First-principles data

hybrid DFT (HSE06) gives Cu<sub>2</sub>CdSnTe<sub>2</sub>Se<sub>2</sub> (space group Fmm2) (temperature: 300) a lattice thermal conductivity along c at 300 K by the Boltzmann equation in HSE06 of 3.58 W/(m K).